crystal & space group & system & theory & remark & ρ$_{ph}$(300 K) along c [micro-ohm cm] \\
\hline
trigonal Nb$_2$Ta$_3$CN$_4$ & P3m1, no. 156 & - & r2SCAN meta-GGA & doubtful & 171.0 \\
hexagonal ZrYB$_4$ & P6/mmm, no. 191 & m/n superlattice, m = 1, n = 1 & r2SCAN meta-GGA & doubtful: two programs disagree under PBEsol & 11.21 \\